Computed values

Compound  Space group  Case  Theory  Cell volume per atom [Å3/atom]
WHfO4  Pc, monoclinic  +0.5% equibiaxial strain in (001)  LDA  11